* single O vacancy near where noncrystalline Al2O3 meets the (001) face of SnO, a-Al2O3 side, 0.8 Å from interface 2, site with 2 Al nearest neighbors: TASK (remark: one site in one model; one charge is only metastable; includes a wider rearrangement of the stack; not converged with the cell's size; a lower structure may be missing; the same calculation in HSE06 missed its lab check) (+2/0) charge transition level above the VBM of SnO -0.04 eV